Boltzmann equation in r2SCAN+U gives Cu2NiO2 (space group C2/c) (remark: without scattering by spins) a κ_lat anisotropy ratio (max/min) at room temperature from BTE calculations using r2SCAN with a Hubbard U correction of 2.74, a r2SCAN+U BTE phonon thermal conductivity κph in the direction of poorest heat conduction at room temperature of 3.17 W/m-K, a Tr(κph)/3 at room temperature from the phonon Boltzmann equation at the r2SCAN+U level of 5.46 W/m-K and an average κ_lat (r2SCAN+U, 300 K, grain size 50 nm) of 3.7 W/m-K.
Boltzmann equation in r2SCAN+U gives wolframite-type MnMoO4 (space group P2/c) (remark: without scattering by spins) a κ_lat anisotropy ratio (max/min) at room temperature from BTE calculations using r2SCAN with a Hubbard U correction of 2.62, a r2SCAN+U BTE phonon thermal conductivity κph in the direction of poorest heat conduction at room temperature of 2.72 W/m-K and a mean phonon thermal conductivity κph at room temperature calculated using r2SCAN with a Hubbard U correction of 4.80 W/m-K.
Boltzmann equation in r2SCAN+U gives LuWO4 (space group P2/c) (remark: without scattering by spins) a κ_lat anisotropy ratio (max/min) at room temperature from BTE calculations using r2SCAN with a Hubbard U correction of 1.80, a r2SCAN+U BTE phonon thermal conductivity κph in the direction of poorest heat conduction at room temperature of 4.53 W/m-K and a Tr(κph)/3 at room temperature from the phonon Boltzmann equation at the r2SCAN+U level of 6.61 W/m-K.
Boltzmann equation in r2SCAN+U predicts that Ti2V4O9 (space group P-3c1) (remark: without scattering by spins) has a κ_lat anisotropy ratio (max/min) at room temperature from BTE calculations using r2SCAN with a Hubbard U correction of 1.09, a r2SCAN+U BTE phonon thermal conductivity κph in the direction of poorest heat conduction at room temperature of 14.14 W/m-K and a Tr(κph)/3 at room temperature from the phonon Boltzmann equation at the r2SCAN+U level of 15.04 W/m-K.
Boltzmann equation in r2SCAN+U gives MnTaO4 (space group P-1) (remark: without scattering by spins) a κ_lat anisotropy ratio (max/min) at room temperature from BTE calculations using r2SCAN with a Hubbard U correction of 2.00, a r2SCAN+U BTE phonon thermal conductivity κph in the direction of poorest heat conduction at room temperature of 5.53 W/m-K and a Tr(κph)/3 at room temperature from the phonon Boltzmann equation at the r2SCAN+U level of 8.50 W/m-K.
Boltzmann equation in r2SCAN+U gives Ba2MnO3 (space group C2/c) (remark: without scattering by spins) a κ_lat anisotropy ratio (max/min) at room temperature from BTE calculations using r2SCAN with a Hubbard U correction of 1.27, a r2SCAN+U BTE phonon thermal conductivity κph in the direction of poorest heat conduction at room temperature of 1.70 W/m-K and a mean phonon thermal conductivity κph at room temperature calculated using r2SCAN with a Hubbard U correction of 1.93 W/m-K.
Boltzmann equation in r2SCAN+U gives Ba2CrTaO6 (space group P63/mmc) (remark: without scattering by spins) a κ_lat anisotropy ratio (max/min) at room temperature from BTE calculations using r2SCAN with a Hubbard U correction of 1.08, a r2SCAN+U BTE phonon thermal conductivity κph in the direction of poorest heat conduction at room temperature of 5.49 W/m-K and a mean phonon thermal conductivity κph at room temperature calculated using r2SCAN with a Hubbard U correction of 5.79 W/m-K.
Boltzmann equation in r2SCAN+U gives Sr2CuTeO6 (space group I4/m) (remark: without scattering by spins) a κ_lat anisotropy ratio (max/min) at room temperature from BTE calculations using r2SCAN with a Hubbard U correction of 1.28, a r2SCAN+U BTE phonon thermal conductivity κph in the direction of poorest heat conduction at room temperature of 2.40 W/m-K, a Tr(κph)/3 at room temperature from the phonon Boltzmann equation at the r2SCAN+U level of 2.85 W/m-K and an average κ_lat (r2SCAN+U, 300 K, grain size 20 nm) of 1.79 W/m-K.
Boltzmann equation in r2SCAN+U predicts that Mg2VO3 (space group P-3m1) (remark: without scattering by spins) has a κ_lat anisotropy ratio (max/min) at room temperature from BTE calculations using r2SCAN with a Hubbard U correction of 1.36, a r2SCAN+U BTE phonon thermal conductivity κph in the direction of poorest heat conduction at room temperature of 24.99 W/m-K and a mean phonon thermal conductivity κph at room temperature calculated using r2SCAN with a Hubbard U correction of 31.1 W/m-K.
Boltzmann equation in r2SCAN+U gives Ca2Cr2O5 (space group Ima2) (remark: without scattering by spins) a κ_lat anisotropy ratio (max/min) at room temperature from BTE calculations using r2SCAN with a Hubbard U correction of 1.11, a r2SCAN+U BTE phonon thermal conductivity κph in the direction of poorest heat conduction at room temperature of 3.55 W/m-K, a Tr(κph)/3 at room temperature from the phonon Boltzmann equation at the r2SCAN+U level of 3.69 W/m-K and an average κ_lat (r2SCAN+U, 300 K, grain size 50 nm) of 2.7 W/m-K.
Boltzmann equation in r2SCAN+U gives MgFe2Mo2O8Cl2 (space group C2/m) (remark: without scattering by spins) a κ_lat anisotropy ratio (max/min) at room temperature from BTE calculations using r2SCAN with a Hubbard U correction of 1.10, a r2SCAN+U BTE phonon thermal conductivity κph in the direction of poorest heat conduction at room temperature of 1.83 W/m-K and a mean phonon thermal conductivity κph at room temperature calculated using r2SCAN with a Hubbard U correction of 1.92 W/m-K.
Boltzmann equation in r2SCAN+U gives ZnNi9O10 (space group P-1) (remark: without scattering by spins) a κ_lat anisotropy ratio (max/min) at room temperature from BTE calculations using r2SCAN with a Hubbard U correction of 1.13, a r2SCAN+U BTE phonon thermal conductivity κph in the direction of poorest heat conduction at room temperature of 19.70 W/m-K and a Tr(κph)/3 at room temperature from the phonon Boltzmann equation at the r2SCAN+U level of 21.05 W/m-K.